| compound | symmetry | theory | result |
|---|---|---|---|
| orthorhombic La2Cu3Zn | Fmmm, No. 69 | r²SCAN | average Bader charge of La 1.40 e; average Bader charge of Cu -0.75 e; average Bader charge of Zn -0.56 e |
| monoclinic C10H13BrN2O4 | P21, No. 4 | r2SCAN+rVV10 | average Bader charge of C 0.26 e; average Bader charge of H 0.18 e; average Bader charge of O -0.85 e; average Bader charge of N -0.40 e; average Bader charge of Br -0.73 e |
| La5Si2P2 | Cmce | r2SCAN+rVV10 | average Bader charge of La 1.35 e; average Bader charge of Si -1.58 e; average Bader charge of P -1.80 e |
| cubic U2Co21B6 | Fm-3m, No. 225 | r²SCAN | average Bader charge of U 1.05 e; average Bader charge of Co 0.05 e; average Bader charge of B -0.51 e |